Calculations on GaFeMnMo (P-43m, cubic) with MACE-MPA-0 (machine-learned potential) yield a mean atomic volume of 13.1 Å³ per atom.

With r2SCAN, we obtain for AgCsAl₂O₄ (P-6m2, hexagonal) a mean atomic volume of 13.1 Å³ per atom.

Calculations on PbSnLa₄O₁₀ (P2/m, monoclinic) (+3% uniaxial strain parallel to [010]) with PBEsol yield an orientationally averaged effective hole mass (harmonic average) of 1.815 m0, an energy difference ΔE with respect to the unstrained lattice of 8.107 meV per atom and a uniaxial stress (tension positive) of 6.313 GPa.

Calculations on AlZn₃La (I4mm, tetragonal) (under 4 GPa) with r2SCAN yield a mean atomic volume of 18.8 Å³ per atom.

With LDA, we obtain for LuClAt₂ (R3m, rhombohedral) a calculated minimum vertical band gap of 1.798 eV.

With OFR2, we obtain for Ti3MoAl2 (Cmmm) (+3% biaxial strain in the (100) plane) a DOS near EF (about ±0.4 eV) of 0.636 states/eV per atom.

Calculations on Pt₅Co (Cmmm, orthorhombic) with EAM (force field) yield a mean atomic volume of 14.3 Å³ per atom.

With PBEsol, we obtain for WTiCdO₆ (P-31c, trigonal) a bulk elastic modulus of 131 GPa.